{"formula": "F-covered α-cristobalite SiO2(101), 4.9 F per nm²", "case": "ligand transfer F* + SiBr(CH3)3 → Br* + SiF(CH3)3, which hands Br to a top Si atom (originally bonded to 3 O and 1 F), surface area of 1.63 nm² per cell", "xc": "transition-state theory on HSE06-D3(BJ)//r²SCAN+rVV10", "remark": "r2SCAN+rVV10 missed its lab check on barriers", "log10 r (r in s⁻¹ per free site) from the gas phase at 1 Torr, 150 °C": -17.6, "log10 r (r in s⁻¹ per free site) from the gas phase at 1 Torr, 250 °C": -14.1, "log10 r (r in s⁻¹ per free site) from the gas phase at 1 Torr, 350 °C": -11.7, "lg(k/s⁻¹) at 150 °C, reactant already adsorbed": -11.2, "lg(k/s⁻¹) at 250 °C, reactant already adsorbed": -6.8, "lg(k/s⁻¹) at 350 °C, reactant already adsorbed": -3.7}
{"formula": "bare GaAs(110) surface", "case": "reaction AsH3(g) → AsH2* + H* (dissociative adsorption; AsH2 goes to the Ga atom and H to the As atom) at two top atoms that face each other across a trough (bare Ga and bare As), A = 1.35 nm² per surface cell", "xc": "transition-state theory on r²SCAN+rVV10", "remark": "this method missed its lab check on barriers", "log10 r (r in s⁻¹ per free site), from the gas phase at 1 Torr and 400 °C": 3.8, "log10 r (r in s⁻¹ per free site), from the gas phase at 1 Torr and 550 °C": 3.6, "log10 r (r in s⁻¹ per free site), from the gas phase at 1 Torr and 700 °C": 3.5, "common logarithm of the rate constant in s⁻¹ for the adsorbed reactant to cross the barrier at 400 °C": 9.6, "common logarithm of the rate constant in s⁻¹ for the adsorbed reactant to cross the barrier at 550 °C": 10.1, "common logarithm of the rate constant in s⁻¹ for the adsorbed reactant to cross the barrier at 700 °C": 10.4}
{"formula": "CuCl(110) slab", "case": "ligand transfer Cl* + HCOOH → HCOO* + HCl, which hands HCOO to a top Cu atom (originally bonded to 3 Cl), surface area of 1.60 nm² per cell", "xc": "transition-state theory on HSE06-D3(BJ)//r²SCAN+rVV10", "remark": "r2SCAN+rVV10 missed its lab check on barriers; a lower path may exist; the whole slab distorted, so it may not be the real surface", "log10 r (r in s⁻¹ per free site) from the gas phase at 1 Torr, 150 °C": -9.9, "log10 r (r in s⁻¹ per free site) from the gas phase at 1 Torr, 250 °C": -7.8, "log10 r (r in s⁻¹ per free site) from the gas phase at 1 Torr, 350 °C": -6.3, "lg(k/s⁻¹) at 150 °C, reactant already adsorbed": -3.8, "lg(k/s⁻¹) at 250 °C, reactant already adsorbed": -0.7, "lg(k/s⁻¹) at 350 °C, reactant already adsorbed": 1.3}
{"formula": "clean β2(2×4)-reconstructed InAs(001)", "case": "reaction H2O(g) → OH* + H* (dissociative adsorption) at the two atoms of one dimer (bare As and bare As), topmost dimer, cell area 2.96 nm²", "xc": "transition-state theory on HSE06-D3(BJ)//r²SCAN+rVV10", "remark": "r2SCAN+rVV10 missed its lab check on barriers; a higher saddle may lie on the way", "log10 r (r in s⁻¹ per free site), from the gas phase at 1 Torr and 400 °C": -11.9, "log10 r (r in s⁻¹ per free site), from the gas phase at 1 Torr and 550 °C": -9.1, "log10 r (r in s⁻¹ per free site), from the gas phase at 1 Torr and 700 °C": -7.1}
{"formula": "α-AlF3(01-12) carrying one AlF3 adspecies", "case": "ligand transfer F* + HI → I* + HF, which hands I to the added Al atom (originally bonded to 5 F), surface area of 1.92 nm² per cell", "xc": "transition-state theory on HSE06-D3(BJ)//r²SCAN+rVV10", "remark": "r2SCAN+rVV10 missed its lab check on barriers; the barrier may be largely the molecule's release from another site", "log10 r (r in s⁻¹ per free site) from the gas phase at 1 Torr, 150 °C": -6.4, "log10 r (r in s⁻¹ per free site) from the gas phase at 1 Torr, 250 °C": -4.7, "log10 r (r in s⁻¹ per free site) from the gas phase at 1 Torr, 350 °C": -3.6, "lg(k/s⁻¹) at 150 °C, reactant already adsorbed": -5.2, "lg(k/s⁻¹) at 250 °C, reactant already adsorbed": -1.8, "lg(k/s⁻¹) at 350 °C, reactant already adsorbed": 0.5}
{"formula": "Si(100)-(2×1), with one H on each dimer atom", "case": "etch step (*Si)2(*SiH)Si• + CH3F(g) → (*Si)2(*SiH)SiF + CH3(g) (the dangling bond taking F from CH3F), 1.18 nm² cell", "xc": "transition-state theory on HSE06-D3(BJ)//r²SCAN+rVV10", "remark": "this method missed its lab check on barriers; semilocal DFT tends to lower or remove radicals' barriers", "log₁₀ of the barrier-crossing rate (s⁻¹ per free site) from the gas phase at 25 °C and 1 Torr": -9.7, "log₁₀ of the barrier-crossing rate (s⁻¹ per free site) from the gas phase at 250 °C and 1 Torr": -3.9, "log₁₀ of the barrier-crossing rate (s⁻¹ per free site) from the gas phase at 600 °C and 1 Torr": -0.5, "log10 of the rate constant in s⁻¹ for passage from the adsorbed state through the TS at 25 °C": -3.1, "log10 of the rate constant in s⁻¹ for passage from the adsorbed state through the TS at 250 °C": 3.7}
{"formula": "H-Ge(100) surface (2×1, 1 H on each dimer atom)", "case": "etch step (*Ge)2(*GeH)GeCl + H2O(g) → (*Ge)2GeCl(OH) + *GeH2 (H2O breaking the Ge-Ge dimer bond), simulation cell of 1.28 nm²", "xc": "transition-state theory on rev-vdW-DF2//r²SCAN+rVV10", "remark": "r2SCAN+rVV10 missed its lab check on barriers", "log₁₀ of the barrier-crossing rate (s⁻¹ per free site) from the gas phase at 25 °C and 1 Torr": -12.2, "log₁₀ of the barrier-crossing rate (s⁻¹ per free site) from the gas phase at 250 °C and 1 Torr": -5.8, "log₁₀ of the barrier-crossing rate (s⁻¹ per free site) from the gas phase at 600 °C and 1 Torr": -2.3, "log10 of the rate constant in s⁻¹ for passage from the adsorbed state through the TS at 25 °C": -7.1, "log10 of the rate constant in s⁻¹ for passage from the adsorbed state through the TS at 250 °C": 0.9, "log10 of the rate constant in s⁻¹ for passage from the adsorbed state through the TS at 600 °C": 5.1}
{"formula": "Ge(001) surface with a 2×1 surface unit cell and H termination", "case": "reaction Si3H8(g) + H* → Si2H5* + SiH4(g) (exchange with a surface group; the molecule's Si atom gives one of its own H atoms to the leaving group, and takes the surface's) at a surface Sn atom next to Ge, A = 2.56 nm² per surface cell", "xc": "transition-state theory on ωB97M-V//r²SCAN+rVV10", "remark": "not checked against measurements; a lower path may exist", "log10 r (r in s⁻¹ per free site), from the gas phase at 1 Torr and 300 °C": -9.1, "log10 r (r in s⁻¹ per free site), from the gas phase at 1 Torr and 400 °C": -7.5, "log10 r (r in s⁻¹ per free site), from the gas phase at 1 Torr and 500 °C": -6.3, "common logarithm of the rate constant in s⁻¹ for the adsorbed reactant to cross the barrier at 300 °C": -2.0, "common logarithm of the rate constant in s⁻¹ for the adsorbed reactant to cross the barrier at 400 °C": 0.2, "common logarithm of the rate constant in s⁻¹ for the adsorbed reactant to cross the barrier at 500 °C": 1.9}
{"formula": "bare α-Al2O3(0001)", "case": "etch step PF3(g) → F (on 1 Al) + PF2 (on 1 Al and 1 O), with the surface's Al-O parted (PF3 breaking its P-F bond), 1.37 nm² cell", "xc": "transition-state theory on HSE06-D3(BJ)//r²SCAN+rVV10", "remark": "not checked against measurements", "log₁₀ of the barrier-crossing rate (s⁻¹ per free site) from the gas phase at 250 °C and 1 Torr": 3.5, "log₁₀ of the barrier-crossing rate (s⁻¹ per free site) from the gas phase at 600 °C and 1 Torr": 2.5, "log10 of the rate constant in s⁻¹ for passage from the adsorbed state through the TS at 25 °C": 4.8, "log10 of the rate constant in s⁻¹ for passage from the adsorbed state through the TS at 250 °C": 7.8, "log10 of the rate constant in s⁻¹ for passage from the adsorbed state through the TS at 600 °C": 9.4}
{"formula": "uncovered InP(110) surface", "case": "reaction N2H4 → NHNH2* + H* (dissociative adsorption), A = 1.47 nm² per surface cell", "xc": "transition-state theory on HSE06-D3(BJ)//r²SCAN+rVV10", "remark": "r2SCAN+rVV10 missed its lab check on barriers", "log10 r (r in s⁻¹ per free site), from the gas phase at 1 Torr and 400 °C": -0.6, "common logarithm of the rate constant in s⁻¹ for the adsorbed reactant to cross the barrier at 100 °C": -8.2, "common logarithm of the rate constant in s⁻¹ for the adsorbed reactant to cross the barrier at 200 °C": -4.0, "common logarithm of the rate constant in s⁻¹ for the adsorbed reactant to cross the barrier at 300 °C": -1.2, "common logarithm of the rate constant in s⁻¹ for the adsorbed reactant to cross the barrier at 400 °C": 0.7}
{"formula": "stepped (0001) surface of 4H-SiC (bilayer step height), all other surface sites capped by H", "case": "reaction H(g) + NH2* → NH* + H2(g) (abstraction by a radical) at a surface C atom at a step's edge, with an H-terminated C neighbour, 2.62 nm² supercell", "xc": "transition-state theory on ωB97M-V//r²SCAN+rVV10 with a CCSD(T) cluster correction", "remark": "r2SCAN+rVV10 missed its lab check on barriers", "log10 r (r in s⁻¹ per free site), from the gas phase at 1 Torr and 1100 °C": 4.2, "log10 r (r in s⁻¹ per free site), from the gas phase at 1 Torr and 1350 °C": 4.4, "log10 r (r in s⁻¹ per free site), from the gas phase at 1 Torr and 1600 °C": 4.5}
{"formula": "Si0.5Ge0.5(100)-2×1 with one Cl saturating the dangling bond of each dimer atom", "case": "etch step (*Si)2SiCl2 + Cl2(g) → (*Si)SiCl3 + *SiCl (Cl2 breaking the Si-Si back bond; once the site has reacted with 1 Cl2), reacting Si initially bonded to two Cl (2.04, 2.06 Å) and two Si (2.33, 2.33 Å), breaking the 2.33 Å bond, cell area 1.22 nm²", "xc": "transition-state theory on RPBE//r²SCAN+rVV10", "remark": "r2SCAN+rVV10 missed its lab check on barriers; a higher saddle may lie on the way; a lower path may exist; includes the strain of a crowded layer; one random arrangement of the alloy", "log₁₀ of the barrier-crossing rate (s⁻¹ per free site) from the gas phase at 25 °C and 1 Torr": -27.0, "log₁₀ of the barrier-crossing rate (s⁻¹ per free site) from the gas phase at 250 °C and 1 Torr": -14.4, "log₁₀ of the barrier-crossing rate (s⁻¹ per free site) from the gas phase at 600 °C and 1 Torr": -7.6}